First-principles data

| formula | symmetry | case | functional | calculated band gap Eg [eV] | lab value |
|---|---|---|---|---|---|
| berndtite (SnS2) | P-3m1 | - | HSE06 hybrid DFT | 2.05 | band gap 2.28 eV (single crystal, p-type, halogen-free vapor transport, 5% excess sulfur) |
| Ge1 N4 Si2 | Pm | under biaxial strain of +2.4% in the (100) plane, other dimensions fixed | PBE0@PBE | 5.15 | - |
| CuAu-I Al0.5Ga0.5As | - | uniaxial strain ∥ [100]: -1% | GW (G0W0@PBE) | 1.78 | - |
| HfSiC2 | P63mc | - | DFT-LDA | 0.96 | - |